Calculated properties

Within transition-state theory on HSE06-D3(BJ)//r2SCAN+rVV10, MoF6 adsorbed on a full inhibitor layer of bis(dimethylamino)dimethylsilane (bound by SiMe2(NMe2)2 + H* → SiC4H12N* + C2H7N; 2.1 per nm²), less one molecule per cell, on a-SiO2 (4.1 OH/nm²) (surface cell area 1.45 nm²) (remark: not checked against measurements; its electronic state is in doubt; one patch of a glass that a learned potential made; the reference layer relaxed to a lower form; the slab has a lower form; with estimated vibrations) is found to have a log10 of the rate constant of molecular desorption in s⁻¹ (250 °C) of 12.9.